DFT results

[HSE06 with spin–orbit coupling] monoclinic Sr2Al2GeO7 (P21, #4), mobile holes (h⁺) (remark: The holes are so heavy that they may hop rather than move in bands, which the calculation assumes): peak relaxation-time-normalized power factor at 300 K = 7.4 ×10¹⁰ W/(m K² s), peak relaxation-time-normalized power factor at 600 K = 8.7 ×10¹⁰ W/(m K² s), peak relaxation-time-normalized power factor at 900 K = 8.6 ×10¹⁰ W/(m K² s)
[HSE06 with spin–orbit coupling] tetragonal Sc2WO6 (scandium tungsten oxide) (P42/mnm, #136), n-type carriers: peak relaxation-time-normalized power factor at 300 K = 9.9 ×10¹⁰ W/(m K² s), peak relaxation-time-normalized power factor at 600 K = 17 ×10¹⁰ W/(m K² s), peak relaxation-time-normalized power factor at 900 K = 19 ×10¹⁰ W/(m K² s)
[HSE06 with spin–orbit coupling] monoclinic Ga2Te3 (gallium telluride) (Cc, #9), mobile holes (h⁺): peak relaxation-time-normalized power factor at 300 K = 4.4 ×10¹⁰ W/(m K² s), peak relaxation-time-normalized power factor at 600 K = 14 ×10¹⁰ W/(m K² s), peak relaxation-time-normalized power factor at 900 K = 24 ×10¹⁰ W/(m K² s)
[r2SCAN with spin–orbit coupling] CdI2-type SiS2, n-type carriers: peak relaxation-time-normalized power factor at 300 K = 29 ×10¹⁰ W/(m K² s), peak relaxation-time-normalized power factor at 600 K = 67 ×10¹⁰ W/(m K² s), peak relaxation-time-normalized power factor at 900 K = 100 ×10¹⁰ W/(m K² s)